Simulation summary

Zr2Si4C5 [R-3m, no. 166]
functional: rVV10
calculated VBM–CBM gap: 0.00 eV

AlMoCo6 [P-6m2, no. 187], -0.8% biaxial strain in the (11-20) plane
functional: EAM (force field)
total energy per atom referenced to zero strain: 0.675 meV per atom
average in-plane stress (σxx + σyy)/2 (tensile > 0): -1.015 GPa

Sn3SiC2 [P3m1, no. 156], at 2 GPa
functional: rVV10
cell parameter a: 3.284 Å
c lattice constant: 12.20 Å
theoretical density: 5.950 g cm⁻³
⟨dNN⟩: 2.146 Å
shortest Si–X distance (X in the first shell): 2.034 Å
largest Si–ligand distance in the first coordination shell: 2.034 Å

Al4AsN3 [P-43m, no. 215]
functional: PBEsol
theoretical density: 3.579 g cm⁻³
⟨dNN⟩: 2.011 Å
cell parameter a: 4.708 Å
mean N-site bond distance (CN = 4): 1.976 Å

Rb4CrS4 [P-43m, no. 215]
functional: PET-OMat-S (machine-learned potential)
Voigt–Reuss–Hill shear modulus: 5.91 GPa
E_Hill: 15.23 GPa
elastic stiffness constant C11: 23.12 GPa
elastic stiffness constant C12: 6.54 GPa
elastic stiffness constant C44: 4.69 GPa
VRH Poisson's ratio: 0.290

γ'-MoC [P63/mmc]
functional: r2SCAN
V/N: 10.4 Å³ per atom

Hf2TiSnS8, sheet, +1.6% biaxial strain in its plane
functional: PBEsol
ionization energy: 6.40 eV

WC-type tantalum nitride
functional: PBEsol
remark: without LO-TO splitting
ω_max(Γ): 554 cm-1

monoclinic aluminum niobate, -1% uniaxial strain along [001]
functional: CHGNet 0.3.0 (machine-learned potential)
total energy per atom referenced to zero strain: 0.752 meV per atom
stress along the uniaxial loading direction (positive for tension): -1.913 GPa

SnSi4C5 [P3m1, no. 156], +1.5% biaxial strain in the (11-20) plane
functional: GFN1-xTB (tight binding)
V/N: 11.9 Å³ per atom

Hf2ZrNbO8 [Amm2, no. 38], +1.5% uniaxial strain along [100]
functional: PBEsol
V/N: 10.8 Å³ per atom

B2 BeCo
functional: PBE
magnetic moment per atom: 0.19 μB/atom

Ti4CoAlN2 [P-6m2], -3% uniaxial strain along [0001]
functional: r2SCAN
mean transverse normal strain: 0.755 %

HfZrO4 [Pc]
functional: GLLB-SC
me*: 1.60 m0

Au2MnSiO4 [Pc, no. 7]
functional: PBE+U
cell parameter a: 5.956 Å
unit cell dimension b: 6.528 Å
c lattice constant: 8.542 Å
β (conventional cell): 131.1 deg

WTaTe4 [P-6m2]
functional: rev-vdW-DF2
minimum optical phonon frequency ω_min at the Γ point (imaginary modes negative): 22.38 cm-1

AlB2-type VB2 [P6/mmm]
functional: PBEsol
heat of formation: -0.80 eV/atom
lab value: formation enthalpy = -0.704 eV/atom (298 K)

In3GaO6 [R3, no. 146]
functional: PBE
heat of formation: -1.59 eV/atom

SnPbSi2O8 [Imm2, no. 44]
functional: LDA
calculated VBM–CBM gap: 1.22 eV

CuAu-I ordered InGaAs2 [P-4m2]
functional: PBE
relative energy E_rel (reference: Cm structure): -5.90 meV per atom

InAgO [P4/mmm, no. 123]
functional: PBE
D(E) averaged from about 0.2 eV below to about 0.2 eV above EF: 0.218 states/eV per atom
⟨vF⟩: 5.701 10⁵ m/s
elastic stiffness constant C11: 78.50 GPa
elastic stiffness constant C12: 62.54 GPa
elastic stiffness constant C13: 42.91 GPa
elastic stiffness constant C33: 185.2 GPa

GaB2N3 [R32, no. 155]
functional: rVV10
V/N: 11.1 Å³ per atom

Fe3Co5 [Amm2, no. 38], -1.2% biaxial strain in the (001) plane
functional: SevenNet-l3i5 (machine-learned potential)
V/N: 11.0 Å³ per atom

TiW3Al2C2 [P3m1, no. 156]
functional: PBEsol
D(E) averaged from about 0.4 eV below to about 0.4 eV above EF: 0.455 states/eV per atom